1. InGa2AlO6 (Cm), Co substituting for Ga (site 1 of 2), 1 in 6: r²SCAN total spin magnetic moment of the cell 4 μ_B, largest local spin magnetic moment μ_spin 2.766 μ_B
2. ordered Ge0.5Si2.5N4 (Pm), In_Si defect (site 4 of 5), 1 in 10: PBE+D3 (remark: doubtful: the moment doesn't fit the electron count, so bands are partly filled on this k-mesh) total spin magnetic moment of the cell 0.667 μ_B, largest local spin magnetic moment μ_spin 0.078 μ_B